| formula | space group | system | measured | functional | remark | formation energy per atom [eV atom⁻¹] |
|---|---|---|---|---|---|---|
| CsKNb2N4 | F-43m | - | - | PBEsol | doubtful: two programs disagree under PBEsol | -0.8 |
| LiCu3 | I4/mmm | - | - | r2SCAN+SOC | - | 0.0 |
| ScInTeSe | Pc | superlattice with 2/2 periodicity | - | HSE06 | doubtful: it includes the strain energy of another functional's geometry | -1.2 |
| ReB | I41/amd | - | - | AM05 | doubtful: it includes the strain energy of another functional's geometry | -0.1 |
| ZrTiGaC | Pm | superlattice with 2/2 periodicity | - | PBEsol | - | -0.8 |
| CoRuNiAl | P4/nmm | 1 + 1 superlattice | - | SevenNet-0 (machine-learned potential) | - | -0.2 |
| AlTe | Fm-3m | - | - | HSE06 | doubtful: it includes the strain energy of another functional's geometry | -0.3 |
| MnCo2 | Fd-3m | - | - | r2SCAN | - | -0.1 |
| RbBrCl2 | R-3m | - | RbBrCl2 (phase not stated): formation enthalpy = -116.2 kcal/mol (298 K) | RPA@r2SCAN | - | -1.2 |
| CuAgP2N4 | P2221 | superlattice with 2/2 periodicity | - | rSCAN | doubtful: it includes the strain energy of another functional's geometry | -0.1 |
| Hf2C | P-3m1 | - | - | HSE06 | doubtful: it includes the strain energy of another functional's geometry | -0.8 |
| LaPtGaN | P4/nmm | - | - | WC | doubtful: it includes the strain energy of another functional's geometry | -1.0 |